{"formula": "Ag2Cd", "sg": "Immm", "case": "(001) surface, 18.0 Å film", "xc": "optB88-vdW", "remark": "doubtful: it includes the strain energy of another functional's geometry", "E_surf [J/m^2]": 1.05}
{"formula": "(001) α-cristobalite GeO2 surface", "case": "film 9.1 angstroms in thickness", "xc": "PET-MAD-S 1.6 (machine-learned potential)", "E_surf [J/m^2]": 1.66}
{"formula": "(111) cubic RuGe2 surface", "sg": "Fm-3m", "case": "film 16.9 angstroms in thickness", "xc": "GGA-PBEsol", "E_surf [J/m^2]": 0.83}
{"formula": "(100) tetragonal LaAgOS surface", "sg": "P4/nmm", "case": "film 4.0 angstroms in thickness", "xc": "GGA-PBEsol", "E_surf [J/m^2]": 0.80}
{"formula": "(100) monoclinic ordered Sc0.5In0.5N surface", "sg": "C2/m", "case": "film 4.8 angstroms in thickness", "xc": "GGA-PBEsol", "E_surf [J/m^2]": 2.24}
{"formula": "(100) ε-Cu3Sn surface", "sg": "Pmmn", "case": "film 6.4 angstroms in thickness", "xc": "r2SCAN meta-GGA", "remark": "doubtful: it includes the strain energy of another functional's geometry", "E_surf [J/m^2]": 0.99}
{"formula": "(010) orthorhombic BAlN2 surface", "sg": "Pmn21", "case": "film 5.0 angstroms in thickness", "xc": "RPBE", "remark": "doubtful: it includes the strain energy of another functional's geometry", "E_surf [J/m^2]": 5.02}
{"formula": "(11-20) rhombohedral CaInAlO4 surface", "sg": "R3m", "case": "film 8.5 angstroms in thickness", "xc": "MACE-MPA-0 (machine-learned potential)", "E_surf [J/m^2]": 0.64}
{"formula": "GeSi4C", "sg": "P3m1", "case": "(11-20) surface, 7.3 Å film", "xc": "r2SCAN meta-GGA", "remark": "doubtful: it includes the strain energy of another functional's geometry", "E_surf [J/m^2]": 1.30}
{"formula": "(11-20) rhombohedral Al2CS surface", "sg": "R-3m", "case": "film 8.0 angstroms in thickness", "xc": "GGA-PBE", "E_surf [J/m^2]": 1.49}
{"formula": "(11-20) rhombohedral GeTe surface", "case": "film 6.2 angstroms in thickness", "xc": "BLYP", "remark": "doubtful: it includes the strain energy of another functional's geometry", "E_surf [J/m^2]": 0.12}
{"formula": "(10-11) rhombohedral GeSb2Te4 surface", "sg": "R-3m", "case": "film 7.3 angstroms in thickness", "xc": "GGA-PBEsol", "E_surf [J/m^2]": 0.34}
{"formula": "Al2Cu", "sg": "P-3m1", "case": "(10-10) surface, 9.8 Å film", "xc": "GGA-PBE", "remark": "doubtful: it includes the strain energy of another functional's geometry", "E_surf [J/m^2]": 1.09}
{"formula": "InGaAl2O6", "sg": "P-3m1", "case": "(10-10) surface, 8.2 Å film", "xc": "PBE+D3(BJ)", "remark": "doubtful: it includes the strain energy of another functional's geometry", "E_surf [J/m^2]": 1.28}
{"formula": "(001) MgO surface", "case": "film 16.8 angstroms in thickness", "experiment": "surface energy = 1.2 J/m² ((001) face, extrapolated to 0 K)", "xc": "MACE-MPA-0 (machine-learned potential)", "E_surf [J/m^2]": 0.70}
{"formula": "(001) β-RuP4 surface", "case": "film 18.8 angstroms in thickness", "xc": "PET-MAD-S 1.6 (machine-learned potential)", "E_surf [J/m^2]": 1.48}